Simulation summary

r2SCAN+rVV10 gives the (001) surface of Ba3Bi2Se6 (C2/m) (ending in half a plane of Se over Bi) a surface formation energy of 0.5 J/m^2. r2SCAN+rVV10 predicts that a (101)-oriented chalcopyrite cadmium tin diarsenide surface (terminated by a half-occupied layer of Cd over As and Sn) has an electron work function of 4.9 eV. r2SCAN with HSE06 band edges predicts that a Hg vacancy in stannite Cu2HgGeS4 (I-42m, tetragonal) (in the growth that favours it most) (remark: further charges may be stable) has a charge-state 0 formation energy (EF at the VB maximum) of 2.02 eV, a charge-state -1 formation energy (EF at the VB maximum) of 2.06 eV and a charge-state -2 formation energy (EF at the VB maximum) of 2.21 eV. HSE06 hybrid DFT gives a H vacancy in C15H18N2O2S (P-1, triclinic) an E(+/0) - E_VBM of 1.20 eV, a donor ionization energy (+/0) of 2.75 eV, an acceptor ionization energy (0/−) of 3.11 eV and an E_CBM - E(0/−) of 0.84 eV. r2SCAN with HSE06 band edges predicts that Ta incorporated on the W sublattice in tetragonal barium tungsten oxide (remark: further charges may be stable) has a zero-phonon line for electron capture in charge state 0 of 4.45 eV, a relaxation energy for electron capture in charge state 0 of 1.03 eV, an average vibrational quantum for electron capture by a centre of charge 0 of 50 meV, a HR factor S, lower limit (e⁻ capture, charge state 0) of 20.6, a classical nonradiative multiphonon (NMP) barrier for electron capture in charge state 0 of 2.83 eV and an emission peak energy for radiative electron capture in charge state 0 of 3.42 eV. r2SCAN+U gives the (11-1) surface of BaMnB2O5 (P21/c) (ending in half a plane of Ba over O, from the bulk band edges) a CBM depth below vacuum of 0.3 eV. r2SCAN+rVV10 with HSE06 band edges predicts that an Al vacancy in Ba3Al3As5 (R-3c, rhombohedral) (site 18e at 0.27 0 0.25, in the growth that favours it most) (remark: further charges may be stable) has an energy of defect formation with the Fermi level at the gap centre of 0.67 eV. r2SCAN meta-GGA predicts that a (001)-oriented CaPt2Ge2 surface (P4/nmm, tetragonal) (terminated by Ca over Pt) has an electron work function of 2.2 eV.